Simulation summary

vdW-DF2 run on CHfInTiV (#47) (remark: doubtful: the cell and its end members may not have kept one structure) finished: energy of mixing ΔE_mix (reference states: HfTi2InC and HfV2InC, both in space group P4/mmm) = -21.69 meV atom⁻¹